Computed values

HSE06 run on wurtzite GaN (P63mc), Ca on Ga's site next to interstitial Li, charge +1, spin 1/2, about Cs symmetry, nucleus: N with 4 Ga at 1.92 to 1.95 Å, 2.81 Å from the atom with the most spin, mean of 2 alike finished: ¹⁴N HFC principal value A_ii (lowest in magnitude) = 0.97 MHz, ¹⁴N HFC principal value A_ii (second largest in magnitude) = 0.98 MHz, ¹⁴N hyperfine A-tensor eigenvalue with the largest absolute value = 11.3 MHz, core polarisation term of the ¹⁴N isotropic HFCC = -3.37 MHz
HSE06 run on wurtzite aluminium nitride (#186), Pt_Al, charge +1, spin 1, about C3v symmetry, nucleus: N with 4 Al at 1.87 to 1.90 Å, 4.79 Å from the atom with the most spin, mean of 6 alike finished: ¹⁴N HFC principal value A_ii (lowest in magnitude) = 0.68 MHz, ¹⁴N HFC principal value A_ii (second largest in magnitude) = 0.69 MHz, ¹⁴N hyperfine A-tensor eigenvalue with the largest absolute value = 2.19 MHz, core polarisation term of the ¹⁴N isotropic HFCC = -0.43 MHz
HSE06 run on h-boron nitride (#194), B_N–B_N pair, at the measured lattice, charge +1, spin 1/2, about Cs symmetry, nucleus: N with 3 B at 1.40 to 1.42 Å, 2.51 Å from the atom with the most spin finished: ¹⁴N HFC principal value A_ii (lowest in magnitude) = -1.53 MHz, ¹⁴N HFC principal value A_ii (second largest in magnitude) = -1.81 MHz, ¹⁴N hyperfine A-tensor eigenvalue with the largest absolute value = 11.6 MHz, core polarisation term of the ¹⁴N isotropic HFCC = -4.44 MHz
HSE06 run on beta-Si3N4 (P63/m), C on Si's site next to Mg on Si's site, charge -1, spin 1/2, about C1 symmetry, nucleus: N with 2 Si at 1.70 Å, with the most spin finished: ¹⁴N HFC principal value A_ii (lowest in magnitude) = -3.29 MHz, ¹⁴N HFC principal value A_ii (second largest in magnitude) = -3.93 MHz, ¹⁴N hyperfine A-tensor eigenvalue with the largest absolute value = 92.2 MHz, core polarisation term of the ¹⁴N isotropic HFCC = -31.6 MHz